At the RPBE ΔSCF on r²SCAN+rVV10 geometries level, a surface Ru atom (bonded to H and 9 Ru; level with the adsorbate-free surface's top heavy atom; one of 2 alike) beside the adsorbed product of the step EtSH → SEt* + H* (EtSH dissociates at a bond to H) on bare Ru(0001) slab (adsorbate coverage of 0.99 per nm²) (remark: its lab check passed, but had no case like this; the product may have lower forms) shows a core-level Ru 3d5/2 binding energy (from the Fermi level, calibrated to one measured line) of 279.69 eV and a core-level Ru 3d5/2 binding-energy shift (relative to the substrate's own line) of -0.31 eV.